BEEF-vdW predicts that the point defect Si_{Ga} (site 2 of 3) in orthorhombic AlGa7As8 [Fmm2] (1/14 substitution) has a theoretical widest DOS gap near the Fermi level EF of 0.572 eV and a theoretical gap between the highest occupied and lowest unoccupied levels of 0.000 eV.
SG4 gives the (110) surface plane of tetragonal ZnAu2Ni [P4mm] (thickness t = 4.0 Å) (remark: doubtful) an average DOS within approximately ±0.2 eV of the Fermi level of 0.592 states/eV per atom.
vdW-DF-C09 gives the (010) surface of La2ZnIrO6 [P21/c] (5.7 Å film) an electron affinity χ of 4.4 eV.
PBEsol gives AuAg4In [C2/m] a lowest optical-branch frequency at the BZ center (negative for an imaginary mode) of 67.71 cm^-1.